1. cubic diamond (C), Pd substitutional (Pd_C), charge -1, spin 3/2, about Td symmetry, nucleus: C with 4 C at 1.52 to 1.54 Å, 5.06 Å from the atom with the most spin, mean of 12 alike: PBEsol on HSE06 geometries isotropic ¹³C hyperfine coupling constant 1.81 MHz, dipolar part of the ¹³C hyperfine interaction, (A∥ − A_iso)/2 0.39 MHz, N↑ − N↓ in the atom's Voronoi cell 0.007 electrons
2. 4H-SiC (P63mc), C on Si's site next to Cl on C's site, 4H polytype, charge 0, spin 1/2, on the hexagonal site of C and the quasi-cubic site of Si, about Cs symmetry, nucleus: C with 4 Si at 1.88 to 1.89 Å, 4.4 Å from the atom with the most spin: r2SCAN on HSE06 geometries (remark: in a test radical the isotropic part was over 25% off the all-electron value) isotropic ¹³C hyperfine coupling constant 25.4 MHz, dipolar part of the ¹³C hyperfine interaction, (A∥ − A_iso)/2 1.38 MHz